With DFT (PBEsol), we obtain for the band of the bend of OH bonded to Si (the highest in wavenumber of 6 such; one mode per cell) at the reacting site before the step Si-O-H* + HfCl4 → Si-O-HfCl3* + HCl (earlier: SiCl4 binds at O-H and loses Cl as HCl, then H2O replaces the grafted group's Cl with OH, releasing HCl (three times)) on Q³ α-cristobalite SiO₂(101) surface (4.9 SiOH nm⁻²) (computational cell 1.6 nm² in area) (remark: not checked against measurements; rough, from few k-points) an infrared intensity (per cell, summed over both in-plane directions) of 110 km/mol.